Calculated properties

Crystal; Symmetry; System; Method; Remark; Surface energy [J/m2]
PdAgO2; C2/m; (100) surface, 11.5 Å film; WC; doubtful: it includes the strain energy of another functional's geometry; 1.09
Ca4YIn5 (110) surface; #123; 5.4 Å film; r2SCAN; -; 0.76